First-principles data

Q: What does HSE06 hybrid DFT give for a slab cut parallel to the (111) plane of Cs2ThI6 (about 14 Å thick (on the ordered crystal's own axes), with Cl for the outermost I)?
A: The calculated smallest direct gap is 4.505 eV.

Task: estimate the HSE06 hybrid DFT result for the (001) face of ordered Si0.5Sn0.5 [I213] (7.1 Å film, hydrogen-capped).
Answer: calculated smallest direct gap 0.898 eV

Task: estimate the HSE06 hybrid DFT result for the (11-20) face of LuTeH [P-6m2] (9.6 Å film).
Answer: calculated smallest direct gap 2.115 eV

Task: estimate the HSE06 hybrid DFT result for the (001) face of yttrium disulfide [P21/c] (7.7 Å film).
Answer: calculated smallest direct gap 2.969 eV

Q: What does N12-SX give for the (101) face of cadmium monoxide [I4/mcm] (8.0 Å film)?
A: The calculated smallest direct gap is 2.014 eV.
As measured, CdO (Fm-3m) has a smallest direct gap of 2.26 eV (polycrystal, optical, degenerate n-type, annealed at 900 C, Burstein shifted, photocurrent spectroscopy).

Task: estimate the rVV10 result for a nanosheet of bismuth diselenide [C2/m] (3 layers).
Answer: calculated smallest direct gap 0.778 eV

Task: estimate the HISS+SOC result for the (100) face of AgPSe [Pnma] (12.3 Å film) (remark: doubtful).
Answer: calculated smallest direct gap 0.525 eV

Task: estimate the HSE06 hybrid DFT result for the (100) face of ordered Na0.8Li0.2I [Immm] (8.9 Å film).
Answer: calculated smallest direct gap 4.297 eV

Task: estimate the HSE06 hybrid DFT result for the (010) face of Sn4OF6 [P212121] (10.7 Å film).
Answer: calculated smallest direct gap 4.443 eV

Q: What does HSE06@PBE give for the (010) face of KO3I [P21/m] (12.7 Å film)?
A: The calculated smallest direct gap is 4.662 eV.
Measurements on bulk KO3I (P1) find an optical gap of 4.02 eV (single crystal, 298 K, optical absorption edge).

Q: What does HSE06 hybrid DFT give for the (11-20) face of GaBAs2 [P3m1] (7.3 Å film)?
A: The calculated smallest direct gap is 1.811 eV.

Task: estimate the HSE06 hybrid DFT result for In3Al2P4As [Imm2].
Answer: calculated smallest direct gap 1.942 eV

Task: estimate the HSE06 hybrid DFT result for a (11-20) film of HfTe (about 7 Å thick, with Se for the outermost Te).
Answer: calculated smallest direct gap 0.478 eV

Q: What does HSE06 hybrid DFT give for CaPb2Br6 [C2/m]?
A: The calculated smallest direct gap is 4.306 eV and the hole mass (harmonic mean over directions) is 1.525 m_e.

Task: estimate the MS1 result for the (010) face of thallium monofluoride [Pmmn] (17.8 Å film).
Answer: calculated smallest direct gap 3.818 eV

Task: estimate the MS1 result for the (110) face of MgBeSe2 [I-42d] (10.0 Å film).
Answer: calculated smallest direct gap 3.487 eV